Simulation summary

| Compound | Case | Method | Remark | k_L (T = 200 K) [W m-1 K-1] | k_L (T = 400 K) [W m-1 K-1] | k_L (T = 600 K) [W m-1 K-1] |
|---|---|---|---|---|---|---|
| 4H-SiC | point defect Pd_C, 4H structure, h site of the C sublattice, defect charge +2, 1 × 10^20 defects per cm³, scattering by free carriers omitted, mean over directions | HSE06 (partly with r2SCAN force constants) + T-matrix and Boltzmann transport | the same calculation in r2SCAN missed its lab check on dopants that give free carriers; the defect's scattering is probably a little low; from a small supercell, whose images affect the defect strongly | 212 | 137 | 100 |